optB88-vdW//rev-vdW-DF2 predicts that an adlayer of tmeda on Ni-terminated δ-Ni2Si(100) (axes b < a < c) (1.05 nm² cell, tmeda: tetramethylethylenediamine) (remark: not checked against measurements) has an average E_ads at 1.0 adsorbates/nm², negative for exothermic adsorption of -2.56 eV, an average E_ads at 1.9 adsorbates/nm², negative for exothermic adsorption of -1.90 eV and an average E_ads at 2.9 adsorbates/nm², negative for exothermic adsorption of -1.38 eV.
transition-state theory on rev-vdW-DF2//r²SCAN+rVV10 gives bis(ethylcyclopentadienyl)ruthenium adsorbed on amorphous TiO₂ with 4.1×10¹⁴ OH/cm² (1.46 nm² surface unit cell, gas-phase pressure of 10 Pa) (remark: not checked against measurements; one patch of a glass that a learned potential made) a common logarithm of the fraction of sites occupied by the intact molecule at equilibrium at 250 °C, disregarding reactions of -4.0.
rev-vdW-DF2 predicts that an ordered monolayer of the phosphonic acid C12H24F3O3P (R-PO(OH)2 → RPO3H* + ½ H2, R = 12,12,12-trifluorododecyl) on pristine Ru(0001) (3.17 molecules/nm², 1 per cell) (remark: this kind of calculation missed its lab check) has a monolayer height, measured from the uncoated surface's highest atom to the molecules' highest atom with H omitted of 13.7 Å.
r²SCAN on HSE06 geometries predicts that interstitial Ru in diamond cubic Si [Fd-3m] (charge 0, spin 1, about Td symmetry, nucleus: Si with 4 Si at 2.33 to 2.35 Å, 4.79 Å from the atom with the most spin, mean of 4 alike) (remark: the isotropic part lacks core polarization) has a ²⁹Si Fermi contact term of 4.51 MHz and a ²⁹Si anisotropic HFCC A_aniso (A∥ = A_iso + 2A_aniso) of 0.18 MHz.
transition-state theory on rev-vdW-DF2//r²SCAN+rVV10 predicts that tetrakis(dimethylamido)hafnium adsorbed on a full inhibitor layer of bis(dimethylamino)dimethylsilane (bound by SiMe2(NMe2)2 + H* → SiC4H12N* + C2H7N; 1.7 per nm²) on amorphous HfO2 with 6.7 OH per nm² (1.19 nm² cell) (remark: not checked against measurements; one patch of a glass that a learned potential made; with estimated vibrations) has an Arrhenius activation energy of molecular desorption at 250 °C of 0.63 eV, a base-10 logarithm of the rate constant for desorption of the intact molecule in s⁻¹ at 150 °C of 11.6 and a base-10 logarithm of the rate constant for desorption of the intact molecule in s⁻¹ at 250 °C of 13.0.
r²SCAN-D4//ωB97X-D3(BJ) predicts that the gas-phase ion-pair formation e⁻ + Ru(CO)3 → Ru(CO)2⁻ + CO⁺ + e⁻ (remark: not checked against measurements) has a thermochemical threshold at 0 K of 14.24 eV.
r²SCAN+rVV10 gives polar orthorhombic Hf₀.₅Zr₀.₅O₂ (space group 29) with cation-site Sc at 6.25% and compensating O vacancies on 1.56% of the O sublattice ((001) thin film under +3% biaxial strain, one quasirandom Hf₁₅Zr₁₅Sc₂O₆₃ supercell) a mean net Bader charge of Sc of 2.12 e, a mean net Bader charge of Hf of 2.73 e, a mean net Bader charge of Zr of 2.69 e and a mean net Bader charge of O of -1.36 e.
LC-ωPBE-D3(BJ)/SMD//B3LYP-D4 with no outer waters gives the aqueous conversion of [Cu(NH2OH)(OH)(H2O)3]⁺ (square pyramidal, doublet, ligand bound by 1 amine N, protonated at O on N) to [Cu(NH2OH)(OH)(H2O)2]⁺ (square planar, doublet, ligand bound by 1 amine N, protonated at O on N) (balanced by liquid water; ligand, in any protonation state: hydroxylamine) (remark: not checked against measurements) a standard Gibbs energy difference (products − reactants) at 25 °C of 5.6 kJ/mol.